Simulation summary

TiO4Se [P-1, No. 2] by HSE06 → calculated band gap 3.81 eV
In2CdNi2 [P-3m1, No. 164] by r²SCAN → formation energy -0.13 eV/atom
Ag3KO2 [Fd-3m, No. 227] by r²SCAN → magnetic moment 0.00 μB/atom
Mg2BaGeSi [I4mm, No. 107] by r²SCAN → resistivity at 300 K 66.5 μΩ cm
Cs2CaSiO4 [Pca21] by r²SCAN → density 4.24 g/cm³, energy above competing phases 40 meV/atom, cohesive energy 5.11 eV/atom
beta-Li2TiO3 [C2/c] by DD-r2SCANH → calculated band gap 5.75 eV
KTa3S6 [P-62m] by vdW-DF-cx → density 5.52 g/cm³, energy above competing phases -47 meV/atom, states at Fermi level 0.46 per eV per atom
BiPbCsS3 [P3m1, No. 156] by r²SCAN → electronic permittivity 8.18
Ni4ScAs2 [P42/mnm, No. 136] by PBE → lowest plasma frequency of any direction 2.23 eV, highest plasma frequency of any direction 3.62 eV, root-mean-square Fermi velocity 2.60 10⁵ m/s, resistivity times mean free path 18.3 10⁻¹⁶ Ω m², resistivity times mean free path, along the best axis 11.0 10⁻¹⁶ Ω m², resistivity times mean free path, along the worst axis 27.5 10⁻¹⁶ Ω m²
AlAuSc [P-62c, No. 190] by r²SCAN → volume 18.4 Å³/atom
Cu2Tl2SiS4 [Ibam, No. 72] by r2SCAN+rVV10 → density 6.18 g/cm³, energy above competing phases 1 meV/atom, cohesive energy 3.89 eV/atom
LuBa2SbS2 [I4/mmm, No. 139] by r2SCAN+rVV10 → density 5.75 g/cm³, energy above competing phases 102 meV/atom, cohesive energy 4.93 eV/atom
IrSr3N3 [P63/m, No. 176] by r²SCAN → volume 19.4 Å³/atom
InCd2CuSe4 [I-42m, No. 121] by r2SCAN+rVV10 → density-of-states mass of the electrons 0.05 mₑ, electron mass in the lightest direction 0.06 mₑ, electron mass in the heaviest direction 0.06 mₑ, electrons' distance to the next band at their edge 2.20 eV, density-of-states mass of the holes 1.60 mₑ, hole mass in the lightest direction 0.92 mₑ
SnSr3SeS3 [R3m, No. 160] by HSE06 → volume 28.4 Å³/atom
Nb3Sc3Ge2B [P-62m, No. 189] by a learned potential, which relaxed it where DFT didn't → volume, as a learned potential alone relaxes it 17.25 Å³ per atom, formation energy, as a learned potential alone relaxes it -0.506 eV per atom, energy above rivals, as a learned potential alone relaxes it 203 meV per atom
KGeSiH [C2/m, No. 12] by r2SCAN with independent particles and r2SCAN's gap → electronic permittivity by independent particles 8.94, spread of the onset of absorption between polarisations 0.11 eV
Y6PtBr10 [P-1] by HSE06 → calculated least direct gap 1.24 eV
Sn8Cu5Mg5Sc3 [R3m, No. 160] by r²SCAN → volume 21.8 Å³/atom
In2ReNb2Li [P4/mmm, No. 123] by PBEsol → formation energy -0.15 eV/atom
Sc2O3 [R-3c, No. 167] by r²SCAN → magnetic moment 0.00 μB/atom
Cu3NaS2 [Fd-3m, No. 227] by HSE06 → calculated least direct gap 2.40 eV
Mg2Sb [P-3m1, No. 164] by r2SCAN+rVV10 → hole mass in the heaviest direction 1.34 mₑ, holes' distance to the next band at their edge 1.34 eV, electrons' least distance to the next band, among the states near their edge 0.50 eV, least vertical distance from the holes' band to the next, near its edge 1.24 eV
LuOBr [P4/nmm, No. 129] by r²SCAN → static dielectric constant 14.7
InCa2Ge2 [P4/mbm, No. 127] by r²SCAN → volume 24.0 Å³/atom
BaCdTiSe4 [I-4] by HSE06 → calculated least direct gap 1.80 eV
Ba3PbS4 [Pm-3m] by HSE06 → calculated band gap 2.27 eV
delta-AlO2H [Pmn21, No. 31] by r²SCAN → change of the mean refractive index with pressure -0.01 10⁻³ per GPa, largest stress-optic coefficient 1.82 per TPa, largest acousto-optic figure of merit for longitudinal sound 0.18 10⁻¹⁵ s³/kg, largest Brillouin figure n⁷p²/ρv 14.0 10⁻⁹ m² s/kg
Cu2SiS3 [Imm2], temperature: 600, doping: 20 by a constant relaxation time in r2SCAN with spin-orbit coupling → Seebeck coefficient with 10²⁰ electrons per cm³ at 600 K from the bands alone -207 μV/K, Seebeck coefficient with 10²⁰ holes per cm³ at 600 K from the bands alone 255 μV/K
IrPS [P213, No. 198] by r²SCAN → volume 15.2 Å³/atom
UIn2O6 [P-31m, No. 162] by r²SCAN → calculated band gap 1.92 eV
ZnGaBiTe [R3m] by r2SCAN+rVV10 → density 6.56 g/cm³, energy above competing phases 39 meV/atom, cohesive energy 2.67 eV/atom